DFT results

According to r²SCAN, TiTaNb₂Ru₄ [Amm2] (remark: doubtful: it includes the strain energy of another functional's geometry) has an energy of formation of -0.39 eV/atom.

According to PET-OMat-S (machine-learned potential), TiPtS₂Se₂ [P2/m] (remark: doubtful: it includes the strain energy of another functional's geometry) has an energy of formation of -0.71 eV/atom.

At the AM05 level, Mg2GeZnO4 [P4mm] (remark: doubtful: it includes the strain energy of another functional's geometry) shows an energy of formation of -1.85 eV/atom.

According to PBE, Te₂Nb₂O₉ [Fdd2] (remark: doubtful: it includes the strain energy of another functional's geometry) has an energy of formation of -1.74 eV/atom.